Calculated properties

[r2SCAN+rVV10] triclinic Na6MgZr3Si2O8(PO4)4 in P1, no. 1, (-1 1 1) surface plane: surface energy per unit area = 0.88 J/m2